First-principles data

According to GGA-PBEsol, tetragonal rutile stannic oxide has a ΔH_f of -1.70 eV per atom. As measured, it has a formation enthalpy of -138.8 kcal/mol (rutile).
At the SevenNet-l3i5 (machine-learned potential) level, InGa6N3As4 (R3m) shows a ΔH_f of -0.10 eV per atom.
According to DFT-LDA, AgKPRb (#11) (remark: doubtful: it includes the strain energy of another functional's geometry) has a ΔH_f of -0.37 eV per atom.
According to MACE-MPA-0 (machine-learned potential), CoCu₃Sc₄ (#123) has a ΔH_f of -0.30 eV per atom.
At the MACE-MPA-0 (machine-learned potential) level, Fe₄Ge₃Si (#229) shows a ΔH_f of -0.07 eV per atom.
At the AM05 level, Au₂P₂Sn (#164) (remark: doubtful: it includes the strain energy of another functional's geometry) shows a ΔH_f of 0.11 eV per atom.
According to DFT-LDA, Ag₃AlS₄ (#7) (remark: doubtful: it includes the strain energy of another functional's geometry) has a ΔH_f of -0.36 eV per atom.
According to GGA-PBEsol, Al₃Lu₉O₂S (#164) has a ΔH_f of -1.12 eV per atom.